According to DFT (PBEsol), CdPbHg2Zn2S6 (P1) has an electron effective mass of 0.57 m_e.